Task: estimate the DFT-LDA result for ordered BaSe$_{0.5}$Te$_{0.5}$(010) (space group No. 59) (13.5 Å film).
Answer: ionization potential (IP) 4.16 eV

Task: estimate the r2SCAN meta-GGA result for BAl$_2$InSb$_2$As$_2$ (space group No. 3).
Answer: mixing energy relative to BAl$_3$Sb$_2$As$_2$ and BIn$_3$Sb$_2$As$_2$ in the Cmm2 structure 12.38 meV/atom